Calculated properties

| Formula | Space group | Case | Theory | DOS within ~0.4 eV of EF [states/eV per atom] |
|---|---|---|---|---|
| orthorhombic Ta-Pd compound Ta2Pd | No. 69 | neutral vacancy on the Ta sublattice (V_Ta), cell size N_atoms = 27 | r2SCAN meta-GGA | 0.738 |